| compound | symmetry | functional | volume [Å³ per atom] |
|---|---|---|---|
| Y2Al3BN6 | No. 146 | PET-OMat-S (machine-learned potential) | 13 |